DFT results

According to r²SCAN, amorphous Ni50Ta50 with one Ni atom replaced by Bi (average over sites) (remark: not checked against measurements; a learned potential made the glass; some hops end in hardly any well; only 1 site gave a value; sites were chosen for an easy hop of the host's atom) has a barrier to jump into a neighbouring Ni vacancy of 2.48 eV.
According to PBEsol on r2SCAN geometries, amorphous Ni55W45 with one Ni atom replaced by Pd (average over sites) (remark: not checked against measurements; a learned potential made the glass; some hops end in hardly any well; only 2 sites gave a value; sites were chosen for an easy hop of the host's atom) has a barrier to jump into a neighbouring Ni vacancy of 0.97 eV.